We ran an optimally tuned hybrid (PBE-based) on SiPO₃N (P1) and found that its calculated energy difference ΔEg between the smallest direct and fundamental band gaps using the optimally tuned (OT) hybrid is 0.00 eV, its tuned short-range Hartree–Fock exchange fraction is 35.3 % and its ⟨r²⟩ − ⟨r⟩² of the Wannier function used for tuning is 2.58 Å².
When Pt₃Ni₂ (C2/m) is calculated with r²SCAN, the volumetric mass density is 17.11 g/cc, the energy relative to competing phases is 40 meV per atom, the energy of cohesion is 5.36 eV/atom and the DOS at the Fermi level is 0.89 per eV per atom.
When Sc₃B₃N (C2/m) (spin-orbit: if heavy) is calculated with r²SCAN, the ρph(300 K) along the best-conducting direction (r2SCAN, SOC-corrected where applicable) is 33.35 μΩ·cm, the resistivity along the most resistive direction divided by that along the least resistive (r²SCAN, any spin-orbit correction included) is 1.80, the r2SCAN Ziman electron-phonon resistivity at 77 K, SOC-corrected where applicable is 1.53 μΩ·cm, the phonon-limited TCR at 300 K (r2SCAN, including any SOC correction) is 0.505 % per K, the electron transport relaxation time τtr at 300 K (Drude model, r2SCAN, incl. any SOC correction) is 21.2 fs and the plasma energy ħω_p calculated with r2SCAN, including any SOC shift is 2.28 eV.
We ran anisotropic Eliashberg theory in r²SCAN on CaLi₃B₆C₆ (P3̄1m) and found that its anisotropic Eliashberg Tc (r2SCAN) is 51.0 K.
We ran r²SCAN on the (001) surface of LiBiS2 (Pnma) and found that its ionization energy is 5.74 eV.
When Sc2Ni2GeTe (I-42d) is calculated with Meep, on r²SCAN with the gap of HSE06, the WGP ER (λ = 365 nm) is 37.9 dB and the wire-grid polarizer transmittance at 365 nm is 63 %.
When a (110)-oriented SnMgTl₂Te₄ surface (I4̄2m) is calculated with r²SCAN+rVV10 (remark: may be polar), the E_surf is 0.57 J/m2.
When D023 MgAg3 (I4/mmm) (spin-orbit: if heavy) is calculated with r²SCAN, the electrical resistivity of a square nanowire 8 nm wide at 300 K (r2SCAN, with any SOC correction) is 14.1 μΩ·cm.
When Sb2SiO5 (Cmc21) is calculated with r²SCANh, the formation energy is -1.95 eV/atom.
When Zn₂CuYTe₄ (R3m) is calculated with r²SCAN+rVV10, the formation energy is -0.79 eV/atom.
When BaNa₂S₄ (I4/mcm) is calculated with r²SCAN+rVV10 with independent particles and HSE06's gap, where absorption reaches 1 per μm (remark: by direct transitions alone, 0.53 eV above the indirect gap), the optical absorption edge taken at α = 1 μm⁻¹ is 3.04 eV.
When ZrHfS₆ (Pm) is calculated with HSE06, the minimum direct CB1–CB2 splitting near the CBM (HSE06, up to 5 eV) is 0.65 eV and the limited electron density-of-states effective mass (HSE06) is 0.66 m0.
When InAgSi₂As₄ (I4̄) is calculated with r²SCAN, the cell volume per atom is 23.5 Å³ per atom.
We ran r²SCAN on GaBi₅F₆ (R32) and found that its cell volume per atom is 21.7 Å³ per atom.
We ran r²SCAN+rVV10 on the (0001) surface of GeSbTe (P3m1) and found that its E_surf is 0.22 J/m2.
Experimentally, As2S3 (amorphous) has a refractive index of 2.4 (infrared). Experimentally, As2S3 (orpiment, P21/c) has a size of the birefringence of 0.62 (at 589 nm). When anorpiment (arsenic trisulfide) is calculated with r²SCAN, of the electrons alone, at long wavelengths, the double refraction is 0.404 and the refractive index n is 2.470.